amorphous form of InGaZnO4, Zn atom (bonded to 5 O at 1.98 to 2.15 Å), undefected host, quenched structure no. 6
functional: HSE06 on r2SCAN geometries
remark: such values missed their lab check; a learned potential made the glass
⁶⁷Zn quadrupole coupling C_Q (eQV_zz/h): 15.7 MHz

antipolar Pbca-HfO2 with 75% of the host cations replaced by zirconium, fully relaxed, single Zr24Hf8O64 SQS
functional: r2SCAN
shortest pseudocubic lattice parameter: 5.035 angstrom
middle pseudocubic lattice parameter: 5.089 angstrom
largest of the three pseudocubic cell lengths: 5.259 angstrom

gaseous HfCl3(NMe2)
functional: PBE0-D3(BJ)
smallest Hf-Cl interatomic distance, central atom to ligand: 2.323 angstrom
maximum Hf-Cl distance between the central atom and its ligands: 2.333 angstrom
coordination bond length Hf-N, central atom to ligand: 1.970 angstrom
IAO charge on the central Hf: 1.27 e
Bader partial charge on the Hf centre: 2.42 e

diamond cubic Si in Fd-3m, N on Si's site
functional: HSE06
nearest-neighbor N-Si distance (charge state 0): 1.86 angstrom
off-center distance of the N dopant, charge state 0: 0.46 angstrom
nearest-neighbor N-Si distance (charge state -1): 1.84 angstrom
off-center distance of the N dopant, charge state -1: 0.57 angstrom

gas-phase reaction TaF4(NEtMe) → TaF4 + NEtMe
functional: r2SCAN-D4//PBE0-D3(BJ)
remark: not checked against measurements
bond dissociation enthalpy at 298 K: 341.6 kJ mol⁻¹

orthorhombic Hf0.5Zr0.5O2(100) slab supported on non-crystalline SiO2, Si atom (bonded to 4 O at 1.59 to 1.64 Å; 3.5 Å from the defect's centre; 0.6 Å into the amorphous SiO2 from the interface) at interstitial H (charge +1; 0.4 Å into the orthorhombic Hf0.5Zr0.5O2 from the interface) in a stack
functional: HSE06
remark: one small model of the interface; the alloy is an ordered stand-in
ground-state IAO charge of Si: 1.76 e

Al3Sc in Pm-3m, Zr on Al's site at the coherent twin boundary on (111)
functional: RPBE on r2SCAN geometries
remark: not checked against measurements
E_seg at the site nearest the fault plane, negative for binding: 0.039 eV
segregation energy at the lowest-energy site near the fault (negative = bound): -0.070 eV

the gas-phase ligand exchange AlF3 + SiCl4 → AlClF2 + SiCl3F
functional: PBE0-D3(BJ)//ωB97X-D3(BJ)
remark: not checked against measurements
ΔH‡(298 K) relative to separated reactants on the singlet surface: 4.1 kJ mol⁻¹